First-principles data

formula & symmetry & functional & result \\
\hline
ScLiGeSe$_{3}$ & P2$_{1}$/m & HSE06 & calculated minimum direct energy gap 1.75 eV; calculated band-gap energy (incl. SOC) 1.62 eV \\
U$_{2}$Tl$_{3}$KTe$_{6}$ & C2/m & HSE06 & calculated minimum direct energy gap 1.16 eV \\
PbCuSF & P4/nmm & r2SCAN & calculated minimum direct energy gap 1.49 eV; calculated band-gap energy (incl. SOC) 1.06 eV \\
Cu$_{2}$SrF$_{8}$ & I$\bar{4}$ & HSE06 & calculated minimum direct energy gap 3.99 eV; calculated band-gap energy (incl. SOC) 3.91 eV \\